Compound	Symmetry	System	Method	Result
cubic K2OsBr6	Fm-3m, #225	uniaxial strain ∥ [001]: -1%	PBEsol	mass density 4.683 g/cm^3; average nearest-neighbor distance 2.724 Å; minimum first-shell coordination distance d_min of Br 2.472 Å; longest Br–X distance (X = first-shell neighbor) 2.476 Å; mean transverse strain ε_trans 0.380 %
orthorhombic MnFe2Pt4Co5	Pmmm, #47	-	PBEsol	mass density 13.89 g/cm^3; average nearest-neighbor distance 2.541 Å; lattice parameter a 3.653 Å; lattice constant b 3.695 Å; c lattice constant 11.00 Å; average distance from the Co site to its 12 nearest neighbors 2.586 Å